DFT results

| Formula | System | Theory | Remark | Result |
|---|---|---|---|---|
| amorphous phase of Ti36Al54O10 | generated by melt quenching | PBEsol | a learned potential made the glass | characteristic distance from O to its nearest O neighbour 2.62 Å; characteristic distance from O to its nearest Ti neighbour 1.98 Å; characteristic distance from O to its nearest Al neighbour 2.87 Å; characteristic distance from Ti to its nearest Ti neighbour 2.83 Å; characteristic distance from Ti to its nearest Al neighbour 2.67 Å; characteristic distance from Al to its nearest Al neighbour 2.61 Å |
| amorphous Ti54Si36O10 | melt-quenched | PBEsol | a learned potential made the glass | characteristic distance from O to its nearest O neighbour 2.63 Å; characteristic distance from O to its nearest Si neighbour 3.02 Å; characteristic distance from O to its nearest Ti neighbour 1.95 Å; characteristic distance from Si to its nearest Si neighbour 2.44 Å; characteristic distance from Si to its nearest Ti neighbour 2.50 Å; characteristic distance from Ti to its nearest Ti neighbour 2.78 Å |